Computed values

InGaZnO4 (amorphous), Zn atom (bonded to 4 O; 2.23 Å from the defect) at interstitial H (charge -1; as a hydroxyl; nearest metals Zn at 2.2 Å, Ga at 2.2 Å, Ga at 2.6 Å, Zn at 2.8 Å and In at 3.1 Å) by HSE06 on r²SCAN geometries (remark: such values missed their lab check; a learned potential made the glass; metals trap two of the electrons, and in HSE06 such forms are almost never as stable as charge +1; includes a lasting rearrangement of the glass) -> ⁶⁷Zn NQCC (C_Q) 18.5 MHz